Calculated properties

Task: estimate the r2SCAN result for an O atom (bonded to 2 In, 1 Ga and 1 Zn; 2.45 Å from the defect) at an O vacancy holding one H (charge -1; as H on metal; the missing O was bonded to 3 In; nearest metals In at 1.9 Å, In at 2.0 Å, In at 2.2 Å, Zn at 3.0 Å and In at 3.1 Å) in amorphous InGaZnO4 (remark: such values missed their lab check; a learned potential made the glass; it may ionize in a larger cell; metals trap two of the electrons, and in HSE06 such forms are almost never as stable as charge +1).
Answer: oxygen-17 quadrupolar coupling C_Q 1.65 MHz and asymmetry parameter of the nuclear quadrupole interaction 0.27

Q: What does LAK on r2SCAN geometries give for an O atom (bonded to 2 In and 1 Ga; 3.56 Å from the defect) at interstitial H (charge -1; as a hydroxyl; nearest metals Zn at 2.5 Å, In at 2.7 Å, Ga at 2.8 Å, In at 2.8 Å and In at 3.0 Å) in amorphous phase of In-Ga-Zn-O with 1:3:2 cation stoichiometry (remark: such values missed their lab check; a learned potential made the glass; metals trap two of the electrons, and in HSE06 such forms are almost never as stable as charge +1; includes a lasting rearrangement of the glass)?
A: The oxygen-17 quadrupolar coupling C_Q is 5.44 MHz.

Q: What does HSE06 on r2SCAN geometries give for an O atom (bonded to 3 In and 1 Ga; 3.99 Å from the defect) at interstitial H (charge -1; as a hydroxyl; nearest metals Zn at 2.4 Å, Ga at 2.9 Å, In at 2.9 Å, In at 2.9 Å and In at 3.0 Å) in amorphous phase of In-Ga-Zn-O with 2:1:1 cation stoichiometry (remark: such values missed their lab check; a learned potential made the glass; it may ionize in a larger cell; metals trap two of the electrons, and in HSE06 such forms are almost never as stable as charge +1; the sign means little, as η is near 1)?
A: The oxygen-17 quadrupolar coupling C_Q is 3.45 MHz.

Task: estimate the r2SCAN result for an O atom (bonded to 3 In and 1 Ga at 1.95 to 2.21 Å) in amorphous phase of In-Ga-Zn-O with 4:2:3 cation stoichiometry (pristine structure from quench run 5) (remark: such values missed their lab check; a learned potential made the glass).
Answer: oxygen-17 quadrupolar coupling C_Q -2.40 MHz and asymmetry parameter of the nuclear quadrupole interaction 0.53

Q: What does r2SCAN give for an O atom (of a hydroxyl; neighbours Ga at 1.95 Å (which has 3 O), In at 2.14 Å (6 O); H at 1.008 Å; 1.01 Å from the defect) at interstitial H (charge -1; as a hydroxyl; nearest metals Ga at 2.4 Å, In at 2.5 Å, Ga at 2.8 Å, Ga at 2.9 Å and In at 3.0 Å) in amorphous In-Ga-Zn oxide (In:Ga:Zn = 1:2:1) (remark: such values missed their lab check; a learned potential made the glass; it may ionize in a larger cell; metals trap two of the electrons, and in HSE06 such forms are almost never as stable as charge +1; includes a lasting rearrangement of the glass)?
A: The oxygen-17 quadrupolar coupling C_Q is 3.66 MHz and the asymmetry parameter of the nuclear quadrupole interaction is 0.60.

Q: What does r2SCAN give for an O atom (bonded to 2 In and 2 Zn at 1.98 to 2.21 Å) (the lower in coupling of 2 such) in amorphous phase of In-Ga-Zn-O with 2:1:3 cation stoichiometry (pristine structure from quench run 2) (remark: such values missed their lab check; a learned potential made the glass)?
A: The oxygen-17 quadrupolar coupling C_Q is -2.15 MHz and the asymmetry parameter of the nuclear quadrupole interaction is 0.09.

Task: estimate the HSE06 on r2SCAN geometries result for an O atom (bonded to 2 In and 1 Ga; 1.52 Å from the defect) at interstitial H (charge +1; as a hydroxyl; nearest metals Ga at 2.3 Å, Ga at 2.3 Å, Zn at 2.7 Å, In at 2.8 Å and Zn at 3.0 Å) in amorphous phase of In-Ga-Zn-O with 2:1:2 cation stoichiometry (remark: such values missed their lab check; a learned potential made the glass).
Answer: oxygen-17 quadrupolar coupling C_Q 4.02 MHz

Task: estimate the HSE06 on r2SCAN geometries result for an O atom (bonded to 3 Ga at 1.83 to 1.96 Å) in a-In-Ga-O (cation ratio In:Ga = 1:1) (pristine structure from quench run 3) (remark: such values missed their lab check; a learned potential made the glass).
Answer: oxygen-17 quadrupolar coupling C_Q 6.10 MHz

Task: estimate the HSE06 on r2SCAN geometries result for an O atom (neighbours Zn at 1.89 Å (which has 4 O), Zn at 1.92 Å (4 O), Zn at 1.96 Å (4 O), Zn at 2.04 Å (5 O); 3.36 Å from the defect) at an O vacancy (charge +2; the missing O was bonded to 4 Zn; nearest metals Zn at 1.7 Å, Zn at 2.1 Å, Zn at 2.9 Å, Zn at 2.9 Å and Zn at 3.0 Å) in a-In-Zn-O (cation ratio In:Zn = 1:5) (remark: such values missed their lab check; a learned potential made the glass).
Answer: oxygen-17 quadrupolar coupling C_Q 1.54 MHz and asymmetry parameter of the nuclear quadrupole interaction 0.87

Task: estimate the LAK on r2SCAN geometries result for an O atom (bonded to 2 In and 2 Zn; 3.05 Å from the defect) at an O vacancy (charge 0; the missing O was bonded to 2 In and 1 Ga; nearest metals Ga at 1.5 Å, In at 1.8 Å, Zn at 3.2 Å, In at 3.3 Å and Zn at 3.4 Å) in amorphous phase of In-Ga-Zn-O with 5:1:6 cation stoichiometry (remark: such values missed their lab check; a learned potential made the glass; includes a lasting rearrangement of the glass).
Answer: oxygen-17 quadrupolar coupling C_Q 1.84 MHz